DFT results

## (001)-oriented RuU2C2 surface [I4/mmm, No. 139], thickness t = 12.3 Å
DFT (r2SCAN) results
remark: doubtful
work function: 3.40 eV

## (001)-oriented Zn2Y3Si4 surface [C2/m, No. 12], thickness t = 15.7 Å
r²SCAN+D3(BJ) results
work function: 4.30 eV

## YB6 (yttrium hexaboride) [Pm-3m, No. 221], (110) face, thickness t = 14.4 Å
HISS results
work function: 5.37 eV
experimental value: YB6 (Pm-3m): work function = 2.2 eV

## (110)-oriented Pt3Rh surface [P4/mmm, No. 123], thickness t = 3.9 Å
DFT-PBEsol results
work function: 5.75 eV

## (11-20)-oriented TaWVC3 surface [P3m1, No. 156], thickness t = 7.6 Å
hybrid DFT (HSE06) results
work function: 4.16 eV

## (100)-oriented Ni8Mo surface [I4/mmm, No. 139], thickness t = 3.7 Å
AM05 results
work function: 4.38 eV

## Pd5Fe, thin film exposing the (010) face, ≈11 Å thick, Pd → Pt substitution at the outermost Pd sites
WC results
work function: 5.35 eV

## IrSb2 [P21/c], (001) surface, 9.1 Å film
SCAN results
work function: 4.72 eV

## (100)-oriented MoTiN surface [P4/nmm, No. 129], thickness t = 4.6 Å
MS1 results
work function: 3.52 eV

## PtAl3 [Pnma], (100) surface, 10.2 Å film
hybrid DFT (HSE06) results
work function: 4.24 eV

## (110)-oriented SnSeTe surface [C2/m, No. 12], thickness t = 7.6 Å
HSE12s+SOC results
remark: doubtful: this k-mesh is coarse for a metal
work function: 4.99 eV

## (110)-oriented CsCl-type TlLa surface [Pm-3m, No. 221], thickness t = 8.3 Å
hybrid DFT (HSE06) results
work function: 3.31 eV

## MgHf2Ir3 [P4/mmm], (101) surface, 9.0 Å film
DFT (LDA) results
work function: 4.04 eV

## (110)-oriented PtCuSb surface [F-43m, No. 216], thickness t = 12.9 Å
hybrid DFT (HSE06) results
work function: 4.81 eV

## (010)-oriented RuWNb2O8 surface [Cmmm, No. 65], thickness t = 6.9 Å
DFT (r2SCAN) results
work function: 4.85 eV

## (010)-oriented Ni2PtB surface [Cmcm, No. 63], thickness t = 8.3 Å
MS0 results
work function: 5.30 eV

## ZnMgSr2, thin film exposing the (110) face, ~8 Å thick
DFT-PBEsol results
work function: 2.90 eV

## (10-10)-oriented AlAuNiHf surface [P-3m1, No. 164], thickness t = 3.7 Å
HISS results
work function: 3.85 eV

## (100)-oriented GaRh2YSi surface [P4/nmm, No. 129], thickness t = 4.1 Å
DFT-PBEsol results
work function: 4.19 eV

## (11-20)-oriented B2PSb surface [R3m, No. 160], thickness t = 5.2 Å
rev-vdW-DF2 results
remark: doubtful
work function: 5.48 eV

## (11-20)-oriented Al2In surface [P-3m1, No. 164], thickness t = 4.5 Å
DFT-PBEsol results
work function: 4.24 eV

## (001)-oriented WK3S4 surface [I-43m, No. 217], thickness t = 19.0 Å
DFT-PBEsol results
work function: 3.22 eV

## (110)-oriented Ag2PtBa4 surface [C2/m, No. 12], thickness t = 9.0 Å
SG4 results
work function: 2.24 eV

## Sr2BiF2 [I4/mmm], (101) surface, 15.5 Å film
hybrid DFT (HSE06) results
remark: doubtful
work function: 2.01 eV